r²SCAN gives Ag₂Cr₃Hf₄Si₃O₂₄ [C2] a low-frequency dielectric constant of 10.0. r2SCAN+U, with HSE06's ε∞ gives stoiberite (Cu₅V₂O₁₀) a low-frequency dielectric constant of 11.5. r²SCAN predicts that Si₃₁C₃₃ [P3m1] has a low-frequency dielectric constant of 9.9. r2SCANh gives ScMg₃Al₅C₆ [P31m] a low-frequency dielectric constant of 20.7.